Simulation summary

formula & case & theory & remark & net p spin on the atom (in its PAW sphere) [electrons] \\
\hline
alpha-aluminum oxide & germanium-germanium pair (GeAl–GeAl), charge -1, spin 1/2, about C1 symmetry, nucleus: O with 3 Al at 1.83 to 1.94 Å and 1 Ge at 2.05 Å, 2.05 Å from the atom with the most spin & hybrid DFT (HSE06) & this charge is never the stable one & 0.096 \\